compound  space group  functional  remark  result
Ti4Co5Ga  P4/mmm, tetragonal  r2SCAN  -  first-neighbor distance r(Ti–Co) 2.52 Å; first-neighbor distance r(Co–Ga) 2.54 Å
MgSc2VO6  P1, triclinic  r2SCAN+U  -  electron band mass 12.00 m_0
Sc4Ni2CuAg  R-3m, rhombohedral  r2SCAN  -  bulk modulus K 104 GPa
CuAuTe2  C2/m, monoclinic  r2SCAN+rVV10  elastically unstable  single-crystal elastic constant C11 40.6 GPa; single-crystal elastic constant C12 13.2 GPa; single-crystal elastic constant C13 28.1 GPa; single-crystal elastic constant C22 102 GPa; single-crystal elastic constant C23 31.5 GPa; single-crystal elastic constant C33 70.7 GPa
Ba6Sr  R-3m, rhombohedral  r2SCAN  -  d ln M/d ln V 0.35; hydrostatic bulk modulus 8.9 GPa
Ca5VN5  Pbcm, orthorhombic  r2SCAN shifted to the HSE06 gap  -  index of refraction for a-polarized light (589 nm) 2.55; RI at 589 nm (along b) 2.59; refractive index at 589 nm for light polarized along c 2.55
La2AuZn4Ge3  P-4m2, tetragonal  r2SCAN  -  density of states at the Fermi level with spin-orbit coupling 0.19 per eV per atom
Sr3RuO6  P1, triclinic  r2SCAN  -  N_4d(EF) of Sr in states/(eV·Sr atom) 0.024; N_4d(EF) of Ru in states/(eV·Ru atom) 0.66; N_2p(EF) of O in states/(eV·O atom) 0.14
Mn2Ni9In  P4/mmm  r2SCAN  -  energy width ΔE of the hyperbolic window 0.00 eV; avg. Im ε_inter for λ from 800 to 2500 nm 34
NiCoSe4  C2/m, monoclinic  r2SCAN+rVV10  -  abs. cross section per particle volume (small sphere in water, 400–700 nm) 17 μm²/μm³; abs. cross section per particle volume (small sphere in water, 700–1350 nm) 5.1 μm²/μm³
SrAg3S3  R-3  r2SCAN  -  electric field gradient (EFG) Vzz at sulfur nuclei -2.74 ×10²¹ V/m²; asymmetry parameter of the electric field gradient at S 0.56; magnitude of the S quadrupole coupling constant 4.60 MHz; frequency of the uppermost S NQR line 2.42 MHz
Ca2YNbO6  Pc, monoclinic  r2SCAN  -  K/μ 1.97; P-wave velocity VP 6.84 km/s; shear wave velocity 3.77 km/s; Debye sound velocity vD 4.20 km/s; Debye temperature θD 531 K; κ_min 1.4 W/m·K
SrPt2S4  P21/m, monoclinic  r2SCAN  -  electron eff. mass (2° off the (100) normal) 0.45 m_0; effective electron mass at 2° to the c direction 1.1 m_0; electron effective mass me* along the b direction 1.4 m_0
AgInCl4  P-42c, tetragonal  HSE06  -  calculated band gap 3.79 eV
potassium tetrabromomercurate  Pbam, orthorhombic  r2SCAN+rVV10  -  mean net atomic charge of K from Bader analysis 0.84 e; mean net atomic charge of Hg from Bader analysis 0.77 e; mean net atomic charge of Br from Bader analysis -0.61 e
Ba2Sb2S5  Ima2, orthorhombic  r2SCAN+rVV10  -  normalized first moment of the occupied S 3p projected density of states about the VBM -2.76 eV